Simulation summary

Within DFT (r2SCAN), SrP5 [P2_1, monoclinic] is found to have an average Bader volume of Sr of 19.7 Å^3 and an average Bader volume of P of 23.9 Å^3.
Ba2LaFeO6 [Fm-3m] was studied in r2SCAN+U, where its shear modulus μ equals 59.2 GPa, its modulus of elasticity equals 154 GPa, its Poisson ratio equals 0.30, its mass density equals 6.32 g cm⁻³, its B equals 131 GPa and its universal elastic anisotropy (AU) equals 0.57.